DFT results

tetragonal CuGeAs₂ (space group I4̄2d)
functional: r2SCAN meta-GGA
remark: metallic, and in good metals electrons carry most of the heat
B/G ratio: 3.86
v_l: 4.28 km/s
shear wave velocity: 1.88 km/s
average sound speed v_avg: 2.12 km/s
T_Debye: 228 K
κ_min: 0.58 W/(m K)